First-principles data

* bare MgO(100), surface Mg atom (bonded to 5 O, and to F of the adsorbate; level with the adsorbate-free surface's top heavy atom; one of 3 alike) beside intact adsorbed hexafluorobutadiene, coverage 0.71 per nm²: HSE06 ΔSCF on r²SCAN+rVV10 geometries (remark: its lab check passed, but had no case like this; at best metastable, as a reacted form is lower) Mg 2p3/2 chemical shift referenced to the substrate's own Mg 2p3/2 line 0.99 eV